At the PET-OMAD-S (machine-learned potential) level, Sn2GeTe3 (No. 164) (under uniaxial strain of +2.4% in the [1-100] direction, other dimensions fixed) shows a total energy per atom referenced to zero strain of 3.928 meV/atom and a uniaxial stress σ (positive in tension) of 1.729 GPa.
At the MACE-MPA-0 (machine-learned potential) level, a two-dimensional crystal of BiSnSbTe4 (biaxially strained in plane by -1.5%) shows a total energy per atom referenced to zero strain of 2.798 meV/atom and an avg. in-plane σ_2D (tension > 0) of -1.268 N/m.
According to PET-OMat-S (machine-learned potential), PdBaF4 (No. 140) (-1.5% isotropic strain within the (110) plane) has a total energy per atom referenced to zero strain of 2.076 meV/atom and a half-trace of the in-plane stress tensor (compression negative) of -1.262 GPa.
At the GGA-PBEsol level, HgZn4S5 (R3m) (-0.5% uniaxial strain along [1-100]) shows a total energy per atom referenced to zero strain of 0.153 meV/atom and a uniaxial stress σ (positive in tension) of -0.391 GPa.
At the PET-MAD-S 1.6 (machine-learned potential) level, Al3In3PAs5 (No. 8) (under uniaxial strain of -3% in the [001] direction) shows a total energy per atom referenced to zero strain of 6.440 meV/atom and a uniaxial stress σ (positive in tension) of -2.776 GPa.
According to r²SCAN+D4, ordered Zn0.5Cd0.5Se0.25Te0.75 (No. 160) (-3.6% isotropic strain within the (0001) plane) has a total energy per atom referenced to zero strain of 22.89 meV/atom and a half-trace of the in-plane stress tensor (compression negative) of -3.549 GPa.
At the RPBE level, zinc-blende ZnSe (F-43m) (-2% uniaxial strain along [111]) shows a total energy per atom referenced to zero strain of 2.652 meV/atom and a uniaxial stress σ (positive in tension) of -1.769 GPa.
According to CHGNet 0.3.0 (machine-learned potential), Fe2MnSi (No. 166) (-2% isotropic strain within the (11-20) plane) has a total energy per atom referenced to zero strain of 6.812 meV/atom and a half-trace of the in-plane stress tensor (compression negative) of -5.316 GPa.
According to PET-OMat-S (machine-learned potential), La2Co3 (Cmce) (+2.4% uniaxial strain along [001]) has a total energy per atom referenced to zero strain of 1.135 meV/atom and a uniaxial stress σ (positive in tension) of 0.849 GPa.
According to LDA, zincblende mercury(II) selenide (No. 216) (+1.5% biaxial strain in (001), no Poisson relaxation) has a total energy per atom referenced to zero strain of 4.407 meV/atom and a half-trace of the in-plane stress tensor (compression negative) of 1.661 GPa.
At the GGA-PBEsol level, cubic barium metatitanate (under uniaxial strain of +3% in the [111] direction) shows a total energy per atom referenced to zero strain of 10.42 meV/atom and a uniaxial stress σ (positive in tension) of 8.776 GPa.
At the LDA level, beta-H2CdO2 (-0.8% isotropic strain within the (0001) plane) shows a total energy per atom referenced to zero strain of 0.613 meV/atom and a half-trace of the in-plane stress tensor (compression negative) of -1.397 GPa.
According to PET-OMat-S (machine-learned potential), ordered ZnS0.625Se0.375 (No. 156) (under uniaxial strain of +2% in the [1-100] direction, other dimensions fixed) has a total energy per atom referenced to zero strain of 2.819 meV/atom and a uniaxial stress σ (positive in tension) of 2.072 GPa.
According to r²SCAN+D3(BJ), ordered MoS1.75Se0.25 (No. 8) (-1.6% isotropic strain within the (100) plane) has a total energy per atom referenced to zero strain of 8.820 meV/atom and a half-trace of the in-plane stress tensor (compression negative) of -4.772 GPa.
At the GGA-PBEsol level, NbTaO5 (No. 6) (+1.5% biaxial strain in (001), no Poisson relaxation) shows a total energy per atom referenced to zero strain of 9.858 meV/atom and a half-trace of the in-plane stress tensor (compression negative) of 7.880 GPa.
At the PBE+D3(BJ) level, BiSb3Te6 (No. 160) (under uniaxial strain of -0.5% in the [1-100] direction) shows a total energy per atom referenced to zero strain of 0.128 meV/atom and a uniaxial stress σ (positive in tension) of -0.260 GPa.
According to rev-vdW-DF2, ordered MoS0.5Te1.5 (No. 156) (+2% isotropic strain within the (0001) plane) (remark: doubtful) has a total energy per atom referenced to zero strain of 9.057 meV/atom.
According to GGA-PBE, YbBaPBr (No. 160) (under uniaxial strain of -1.2% in the [0001] direction) (remark: 4f levels left out) has a total energy per atom referenced to zero strain of 0.563 meV/atom and a uniaxial stress σ (positive in tension) of -0.454 GPa.
According to GGA-PBE, Ti2PbBaO6 (No. 123) (-2.25% biaxial strain in (001), no Poisson relaxation) (remark: doubtful: it includes the strain energy of another functional's geometry) has a total energy per atom referenced to zero strain of 44.82 meV/atom.
According to CHGNet 0.3.0 (machine-learned potential), ordered Hf0.5Ti0.5O2 (No. 119) (+0.5% isotropic strain within the (110) plane) has a total energy per atom referenced to zero strain of 0.309 meV/atom and a half-trace of the in-plane stress tensor (compression negative) of 0.728 GPa.
At the MACE-MPA-0 (machine-learned potential) level, ordered LiTa0.5Nb0.5O3 (No. 5) (-1.5% isotropic strain within the (001) plane) shows a total energy per atom referenced to zero strain of 4.089 meV/atom and a half-trace of the in-plane stress tensor (compression negative) of -3.542 GPa.
At the PET-OMAD-S (machine-learned potential) level, MgZnF4 (Cmmm) (-0.75% biaxial strain in the (001) plane) shows a total energy per atom referenced to zero strain of 0.671 meV/atom and a half-trace of the in-plane stress tensor (compression negative) of -1.253 GPa.
At the PW91 level, a two-dimensional crystal of nickel(IV) oxide (NiO2) (biaxially strained in plane by -1.5%) shows a total energy per atom referenced to zero strain of 6.437 meV/atom and an avg. in-plane σ_2D (tension > 0) of -2.863 N/m.
According to GGA-PBE, SnPdZr (No. 216) (-0.75% isotropic strain within the (111) plane) has a total energy per atom referenced to zero strain of 1.712 meV/atom and a half-trace of the in-plane stress tensor (compression negative) of -1.701 GPa.
At the PET-OMAD-S (machine-learned potential) level, niobium(IV) oxide (NbO2) (No. 141) (-1% isotropic strain within the (110) plane) shows a total energy per atom referenced to zero strain of 1.837 meV/atom and a half-trace of the in-plane stress tensor (compression negative) of -2.518 GPa.
According to r²SCAN, Cd4S3Se (C2/m) (-0.5% biaxial strain in the (001) plane) has a total energy per atom referenced to zero strain of 0.597 meV/atom and a half-trace of the in-plane stress tensor (compression negative) of -0.691 GPa.
At the TPSS level, AlGa2As3 (No. 119) (under uniaxial strain of +3% in the [110] direction) shows a total energy per atom referenced to zero strain of 4.938 meV/atom and a uniaxial stress σ (positive in tension) of 2.386 GPa.
At the r²SCAN level, fluorite calcium difluoride (under uniaxial strain of -1.5% in the [110] direction) shows a total energy per atom referenced to zero strain of 1.174 meV/atom and a uniaxial stress σ (positive in tension) of -1.602 GPa.
According to GGA-PBE, WTiO5 (No. 38) (-3% isotropic strain within the (100) plane) (remark: doubtful) has a total energy per atom referenced to zero strain of 39.86 meV/atom.
At the GGA-PBEsol level, hcp Mg (P63/mmc) (+3% biaxial strain in the (10-10) plane) (remark: doubtful) shows a total energy per atom referenced to zero strain of 7.252 meV/atom.
At the vdW-DF2 level, In2GaAl2Sb5 (Cm) (-4.5% biaxial strain in the (001) plane) shows a total energy per atom referenced to zero strain of 31.28 meV/atom and a half-trace of the in-plane stress tensor (compression negative) of -3.272 GPa.
According to GGA-PBEsol, luzonite-type In0.75Ga0.25As (No. 215) (-1.5% isotropic strain within the (001) plane) has a total energy per atom referenced to zero strain of 3.156 meV/atom and a half-trace of the in-plane stress tensor (compression negative) of -1.230 GPa.